| crystal | case | functional | remark | result |
|---|---|---|---|---|
| a-SiO₂ with a surface OH coverage of 4.1 per nm² | reaction O-[C5H13O2Si]* + HfCl4 → O-HfCl3* + [C5H13O2Si]Cl at a full inhibitor layer of trimethoxy(propyl)silane (bound by Si(nPr)(OMe)3 + H* → SiC5H13O2* + CH4O; 2.8 per nm²), less one molecule per cell,, 1.45 nm² supercell | r²SCAN+rVV10 | an unconfirmed saddle; one patch of a glass that a learned potential made; the slab has a lower form | length of the reacting Si–Cl bond in the transition-state structure 2.33 angstrom; length of the reacting Hf–O bond in the transition-state structure 2.33 angstrom; length of the reacting Si–O bond in the transition-state structure 1.92 angstrom; length of the reacting Hf–Cl bond in the transition-state structure 2.67 angstrom |
| elementary step NH₂* + * → NH* + H* on C54-TiSi₂(111) with Si termination | - | harmonic transition-state theory on r²SCAN+rVV10//rev-vdW-DF2 | the same calculation in rev-vdW-DF2 missed its lab check on barriers | log10(k1/s⁻¹), forward step, T = 200 °C 2.1; log10(k1/s⁻¹), forward step, T = 300 °C 4.0; log10(k1/s⁻¹), forward step, T = 400 °C 5.4; log10(k_rev/s⁻¹) at 300 °C, per site at unit coverages 4.0 |